First-principles data

Formula  Space group  Case  Functional  Result
orthorhombic SnZnCu2Se2S2  No. 31  -  GGA-PBEsol  K_0 72 GPa
rhombohedral Al2B3N5  No. 160  (0001) in-plane biaxial strain of -2.25%, no out-of-plane cell relaxation  DFT-LDA  calculated minimum direct band gap 3.201 eV
rhombohedral Bi2PS  No. 166  -  MS-B86bl  calculated band-gap energy 0.0 eV
tetragonal AuPtSr4  No. 123  -  r2SCAN meta-GGA  electronic density of states near the Fermi level (within about 0.2 eV) 0.616 states/eV per atom
tetragonal AgPt2Ta  No. 123  -  r2SCAN+SOC  electronic density of states near the Fermi level (within about 0.2 eV) 0.586 states/eV per atom; average electron speed at the Fermi level 4.292 10⁵ m/s
rhombohedral HgZn2O3  No. 166  -  r2SCAN meta-GGA  formation enthalpy -1.1 eV atom⁻¹
rhombohedral Ru2MoCr3  No. 166  -  MACE-MPA-0 (machine-learned potential)  isotropic shear modulus μ (Hill approximation) 106.5 GPa; Young's modulus (Voigt–Reuss–Hill average) 287.5 GPa; frequency of the highest optical mode at Γ in the computed cell 238.6 cm-1; enthalpy of mixing ΔH_mix from the Fd-3m end members Cr2Ru and Mo2Ru 27.06 meV atom⁻¹; isotropic Poisson ratio (VRH) 0.350; polycrystalline longitudinal sound velocity 6.959 km/s
tetragonal ordered Mg0.2Hg0.8S  No. 119  -  BLYP+D3(BJ)  calculated band-gap energy 0.3 eV